Ni11Hf9 (space group I4/m, No. 87), r2SCAN-optimized geometry by r2SCAN + Boltzmann transport with a constant mean free path (remark: this method missed its lab check; the bands' parts of the mean Hall coefficient nearly cancel, so unequal scattering could change even its sign) -> apparent carrier density from the size of the mean Hall coefficient at 295 K 1.46 ×10²² cm⁻³, Hall mobility at 295 K per nm of mean free path 1.89 cm²/(V s)
Hf5Ge3 (space group P63/mcm, No. 193), r2SCAN-optimized geometry by HSE06 + Boltzmann transport with a constant mean free path (remark: the same calculation in r2SCAN missed its lab check) -> apparent carrier density from the size of the mean Hall coefficient at 295 K 1.94 ×10²² cm⁻³, Hall mobility at 295 K per nm of mean free path 1.33 cm²/(V s)
Na2PdH2 (space group I4/mmm), r2SCAN structure by HSE06 + Boltzmann transport with a constant mean free path (remark: the same calculation in r2SCAN missed its lab check; so anisotropic that a polycrystal's value can lie far from the mean) -> apparent carrier density from the size of the mean Hall coefficient at 295 K 0.0447 ×10²² cm⁻³, Hall mobility at 295 K per nm of mean free path 13.1 cm²/(V s)
InZr2N (space group P63/mmc, No. 194), r2SCAN-optimized geometry by HSE06 + Boltzmann transport with a constant mean free path (remark: the same calculation in r2SCAN missed its lab check) -> apparent carrier density from the size of the mean Hall coefficient at 295 K 1.65 ×10²² cm⁻³, Hall mobility at 295 K per nm of mean free path 2.07 cm²/(V s)
Sn2Au7Cs4 (space group R-3m, No. 166), r2SCAN-optimized geometry by PBEsol + Boltzmann transport with a constant mean free path (remark: the same calculation in r2SCAN missed its lab check) -> apparent carrier density from the size of the mean Hall coefficient at 295 K 0.508 ×10²² cm⁻³, Hall mobility at 295 K per nm of mean free path 2.47 cm²/(V s)
Heusler AlHfCu2, r2SCAN-optimized geometry by LAK + Boltzmann transport with a constant mean free path (remark: the same calculation in r2SCAN missed its lab check) -> apparent carrier density from the size of the mean Hall coefficient at 295 K 2.87 ×10²² cm⁻³, Hall mobility at 295 K per nm of mean free path 1.82 cm²/(V s)
B33 NiHf (space group Cmcm, No. 63), geometry optimized at the r²SCAN level, axis convention a < c < b by r2SCAN + Boltzmann transport with a constant mean free path (remark: this method missed its lab check; the bands' parts of the mean Hall coefficient nearly cancel, so unequal scattering could change even its sign) -> apparent carrier density from the size of the mean Hall coefficient at 295 K 18.7 ×10²² cm⁻³, Hall mobility at 295 K per nm of mean free path 0.234 cm²/(V s)
Rh3YSi2 (space group Imma, No. 74), after r2SCAN structural relaxation, unit cell with c < a < b by LAK + Boltzmann transport with a constant mean free path (remark: the same calculation in r2SCAN missed its lab check; so anisotropic that a polycrystal's value can lie far from the mean) -> apparent carrier density from the size of the mean Hall coefficient at 295 K 0.356 ×10²² cm⁻³, Hall mobility at 295 K per nm of mean free path 4.60 cm²/(V s)
Cu4NaS4 (space group P-3m1, No. 164), r2SCAN-optimized geometry by PBEsol + Boltzmann transport with a constant mean free path (remark: the same calculation in r2SCAN missed its lab check; so anisotropic that a polycrystal's value can lie far from the mean; numerically unsure, as it hardly conducts in one direction) -> apparent carrier density from the size of the mean Hall coefficient at 295 K 0.784 ×10²² cm⁻³
Cd3Y (space group Fm-3m, No. 225), r2SCAN-optimized geometry by LAK + Boltzmann transport with a constant mean free path (remark: the same calculation in r2SCAN missed its lab check) -> apparent carrier density from the size of the mean Hall coefficient at 295 K 1.58 ×10²² cm⁻³, Hall mobility at 295 K per nm of mean free path 2.53 cm²/(V s)
In5RhLa (space group P4/mmm, No. 123), r2SCAN-optimized geometry by PBEsol + Boltzmann transport with a constant mean free path (remark: the same calculation in r2SCAN missed its lab check) -> apparent carrier density from the size of the mean Hall coefficient at 295 K 7.33 ×10²² cm⁻³, Hall mobility at 295 K per nm of mean free path 0.490 cm²/(V s)
In6Au4Rb (space group P-6m2, No. 187), r2SCAN-optimized geometry by PBEsol + Boltzmann transport with a constant mean free path (remark: the same calculation in r2SCAN missed its lab check) -> apparent carrier density from the size of the mean Hall coefficient at 295 K 1.79 ×10²² cm⁻³, Hall mobility at 295 K per nm of mean free path 1.98 cm²/(V s)
NaHg (space group Cmcm), r2SCAN structure, axes c < a < b by r2SCAN + Boltzmann transport with a constant mean free path (remark: this method missed its lab check; so anisotropic that a polycrystal's value can lie far from the mean) -> apparent carrier density from the size of the mean Hall coefficient at 295 K 1.75 ×10²² cm⁻³, Hall mobility at 295 K per nm of mean free path 1.98 cm²/(V s)
OsHfSi (space group P-62m, No. 189), r2SCAN-optimized geometry by LAK + Boltzmann transport with a constant mean free path (remark: the same calculation in r2SCAN missed its lab check; so anisotropic that a polycrystal's value can lie far from the mean) -> apparent carrier density from the size of the mean Hall coefficient at 295 K 1.00 ×10²² cm⁻³
RhSc3C4 (space group C2/m, No. 12), after r2SCAN structural relaxation, unit cell with c < a < b by LAK + Boltzmann transport with a constant mean free path (remark: the same calculation in r2SCAN missed its lab check; so anisotropic that a polycrystal's value can lie far from the mean) -> apparent carrier density from the size of the mean Hall coefficient at 295 K 0.545 ×10²² cm⁻³, Hall mobility at 295 K per nm of mean free path 2.82 cm²/(V s)
Y3NiAl3Ge2 (space group P-62m), r2SCAN structure by PBEsol + Boltzmann transport with a constant mean free path (remark: the same calculation in r2SCAN missed its lab check) -> apparent carrier density from the size of the mean Hall coefficient at 295 K 32.5 ×10²² cm⁻³, Hall mobility at 295 K per nm of mean free path 0.0889 cm²/(V s)
Ga2Rh3La (space group P6/mmm, No. 191), r2SCAN-optimized geometry by r2SCAN + spin-orbit coupling + Boltzmann transport with a constant mean free path (remark: the same calculation in r2SCAN missed its lab check; may not be converged; so anisotropic that a polycrystal's value can lie far from the mean) -> apparent carrier density from the size of the mean Hall coefficient at 295 K 2.10 ×10²² cm⁻³, Hall mobility at 295 K per nm of mean free path 2.57 cm²/(V s)
Cu2TiAl (space group Fm-3m), r2SCAN structure by PBEsol + Boltzmann transport with a constant mean free path (remark: the same calculation in r2SCAN missed its lab check) -> apparent carrier density from the size of the mean Hall coefficient at 295 K 3.23 ×10²² cm⁻³, Hall mobility at 295 K per nm of mean free path 1.69 cm²/(V s)
Ni16La7 (space group I-42m, No. 121), r2SCAN-optimized geometry by r2SCAN + spin-orbit coupling + Boltzmann transport with a constant mean free path (remark: the same calculation in r2SCAN missed its lab check) -> apparent carrier density from the size of the mean Hall coefficient at 295 K 1.56 ×10²² cm⁻³, Hall mobility at 295 K per nm of mean free path 1.21 cm²/(V s)
HgCa2 (space group Pnma, No. 62), r2SCAN cell and atomic positions, with c > a > b by r2SCAN + spin-orbit coupling + Boltzmann transport with a constant mean free path (remark: the same calculation in r2SCAN missed its lab check; so anisotropic that a polycrystal's value can lie far from the mean) -> apparent carrier density from the size of the mean Hall coefficient at 295 K 0.434 ×10²² cm⁻³, Hall mobility at 295 K per nm of mean free path 5.25 cm²/(V s)
CuHf2Sb3 (space group P-4m2, No. 115), r2SCAN-optimized geometry by HSE06 + Boltzmann transport with a constant mean free path (remark: the same calculation in r2SCAN missed its lab check; so anisotropic that a polycrystal's value can lie far from the mean) -> apparent carrier density from the size of the mean Hall coefficient at 295 K 2.02 ×10²² cm⁻³, Hall mobility at 295 K per nm of mean free path 1.46 cm²/(V s)
AlLa (space group Cmcm, No. 63), structure relaxed with r2SCAN, axes chosen so that a > b > c by r2SCAN + spin-orbit coupling + Boltzmann transport with a constant mean free path (remark: the same calculation in r2SCAN missed its lab check; so anisotropic that a polycrystal's value can lie far from the mean) -> apparent carrier density from the size of the mean Hall coefficient at 295 K 1.39 ×10²² cm⁻³, Hall mobility at 295 K per nm of mean free path 1.24 cm²/(V s)
InRhCa (space group Pnma, No. 62), r2SCAN cell and atomic positions, with c > a > b by LAK + Boltzmann transport with a constant mean free path (remark: the same calculation in r2SCAN missed its lab check) -> apparent carrier density from the size of the mean Hall coefficient at 295 K 2.09 ×10²² cm⁻³, Hall mobility at 295 K per nm of mean free path 2.00 cm²/(V s)
NiZrH (space group Cmcm, No. 63), geometry optimized at the r²SCAN level, axis convention a < c < b by r2SCAN + spin-orbit coupling + Boltzmann transport with a constant mean free path (remark: the same calculation in r2SCAN missed its lab check; so anisotropic that a polycrystal's value can lie far from the mean) -> apparent carrier density from the size of the mean Hall coefficient at 295 K 12.6 ×10²² cm⁻³, Hall mobility at 295 K per nm of mean free path 0.463 cm²/(V s)
Bi6AgS9 (space group C2/m, No. 12), r2SCAN cell and atomic positions, with c > a > b by r2SCAN + Boltzmann transport with a constant mean free path (remark: this method missed its lab check; without dispersion, so weakly bound layers or chains may lie too far apart; so anisotropic that a polycrystal's value can lie far from the mean; numerically unsure, as it hardly conducts in one direction) -> apparent carrier density from the size of the mean Hall coefficient at 295 K 0.0839 ×10²² cm⁻³
In3Te4 (space group R-3m, No. 166), r2SCAN-optimized geometry by PBEsol + Boltzmann transport with a constant mean free path (remark: the same calculation in r2SCAN missed its lab check; without dispersion, so weakly bound layers or chains may lie too far apart; so anisotropic that a polycrystal's value can lie far from the mean) -> apparent carrier density from the size of the mean Hall coefficient at 295 K 0.263 ×10²² cm⁻³, Hall mobility at 295 K per nm of mean free path 5.90 cm²/(V s)
HfNiSi (space group Pnma), r2SCAN structure, axes b < a < c by PBEsol + Boltzmann transport with a constant mean free path (remark: the same calculation in r2SCAN missed its lab check) -> apparent carrier density from the size of the mean Hall coefficient at 295 K 0.203 ×10²² cm⁻³, Hall mobility at 295 K per nm of mean free path 3.10 cm²/(V s)
Be2Ta3 (space group P4/mbm, No. 127), r2SCAN-optimized geometry by LAK + Boltzmann transport with a constant mean free path (remark: the same calculation in r2SCAN missed its lab check) -> apparent carrier density from the size of the mean Hall coefficient at 295 K 4.61 ×10²² cm⁻³, Hall mobility at 295 K per nm of mean free path 1.43 cm²/(V s)
Lu2NiSn6 (space group Cmmm), r2SCAN structure, axes a < c < b by HSE06 + Boltzmann transport with a constant mean free path (remark: the same calculation in r2SCAN missed its lab check; so anisotropic that a polycrystal's value can lie far from the mean) -> apparent carrier density from the size of the mean Hall coefficient at 295 K 1.77 ×10²² cm⁻³, Hall mobility at 295 K per nm of mean free path 1.89 cm²/(V s)
inverse perovskite AlSc3C, r2SCAN-optimized geometry by HSE06 + Boltzmann transport with a constant mean free path (remark: the same calculation in r2SCAN missed its lab check; its Fermi surface is small, so slight doping could change this greatly) -> apparent carrier density from the size of the mean Hall coefficient at 295 K 0.0565 ×10²² cm⁻³, Hall mobility at 295 K per nm of mean free path 6.83 cm²/(V s)
CdMo6Se8 (space group R-3), r2SCAN structure by HSE06 + Boltzmann transport with a constant mean free path (remark: the same calculation in r2SCAN missed its lab check) -> apparent carrier density from the size of the mean Hall coefficient at 295 K 0.740 ×10²² cm⁻³, Hall mobility at 295 K per nm of mean free path 1.45 cm²/(V s)
1T-RhTe2 (space group P-3m1, No. 164), r2SCAN-optimized geometry by r2SCAN + spin-orbit coupling + Boltzmann transport with a constant mean free path (remark: the same calculation in r2SCAN missed its lab check; without dispersion, so weakly bound layers or chains may lie too far apart) -> apparent carrier density from the size of the mean Hall coefficient at 295 K 3.42 ×10²² cm⁻³, Hall mobility at 295 K per nm of mean free path 1.17 cm²/(V s)